First-principles data

Crystal	Space group	System	Functional	Remark	Result
Mg₂FeClBr₅	No. 156	neutral magnesium vacancy (next to 6 Br), supercell size: 36 atoms	PBE+rVV10L	-	DOS near EF (about ±0.4 eV) 0.529 states/eV per atom; spin polarisation in the vicinity of the Fermi level -45.84 %; net spin magnetisation per cell 15.23 μ_B; maximum spin magnetic moment on a single atom 3.551 μ_B
zinc tungsten oxide (ZnWO₄)	No. 13	(001) surface, thickness t = 10.0 Å	rVV10	-	ionization potential 7.9 eV
Th2S3-type Ti₂O₃ (001) surface	-	thickness t = 12.3 Å	DFT-PBE	-	mean NN distance 2.003 angstrom; height difference between the highest and lowest nuclei in the film 11.44 angstrom; min. internuclear distance 1.849 angstrom
intermetallic NiFe (001) surface	No. 12	thickness t = 17.0 Å	DFT-r2SCAN	-	calculated band gap 0.0 eV
CaZn₂AsSb (11-20) surface	No. 156	thickness t = 4.3 Å	DFT-PBEsol	-	electron affinity 3.1 eV
Mo4SSe7	Pm	neutral Mo interstitial, 24-atom cell	PBE+D3(BJ)	-	largest host-atom relaxation distance 0.994 angstrom
TiTa2NbAl12	Pmmm	neutral Al-on-Ta antisite, 32-atom cell	AM05	doubtful: the average over energy may be far from the value at the Fermi level itself, and can even change the other way	DOS near EF (about ±0.4 eV) 0.307 states/eV per atom
Zn4Se2STe	Pmm2	-	HSE06+D3(BJ)	-	calculated band gap 2.0 eV
Nb₂CN (11-20) surface	No. 187	thickness t = 4.5 Å	DFT-PBEsol	-	specific surface energy 3.0 J/m2
aluminum scandium oxide (AlScO₃)	No. 12	-	BLYP	doubtful: it includes the strain energy of another functional's geometry	formation energy per atom -3.4 eV/atom
YSc2Al2N5	R3m	-	PET-OMAD-S (machine-learned potential)	-	modulus of rigidity (Hill average) 135.9 GPa; Hill-averaged Young's modulus 333.0 GPa; C11 403.5 GPa; C12 117.8 GPa; C13 78.71 GPa; C33 460.6 GPa
indium aluminum phosphide (In₂AlP₃)	No. 164	neutral indium antisite on the phosphorus site (next to 6 In), supercell size: 24 atoms	DFT-PBEsol	-	mean outward displacement of first-shell atoms from the defect site 0.176 angstrom; largest host-atom relaxation distance 0.178 angstrom
In₂Ga₂GeO₈	No. 1	mercury on the gallium site (6-fold site), 1-in-4 replacement	HSE06@PBE	doubtful	calculated largest gap near EF 1.370 eV
A7 Sb	-	substitutional silicon impurity, doped at 1 in 32, biaxially strained by +1.5% in the (0001) plane	DFT-PBEsol	-	unit-cell parameter a 4.389 angstrom; unit-cell edge length c 10.81 angstrom; average distance from the dopant site to its 6 nearest neighbors 2.968 angstrom; atomic volume change ΔΩ/Ω0 -0.427 %
rock-salt CrN	-	-	DFT-PBEsol	not the ground state	net spin moment 0.9 μB/atom
Ge₃Si₃N₈	No. 44	bismuth on the germanium site (4-fold site), 1-in-6 replacement	mBJ	doubtful	net spin magnetisation per cell 0.500 μ_B; maximum spin magnetic moment on a single atom 0.113 μ_B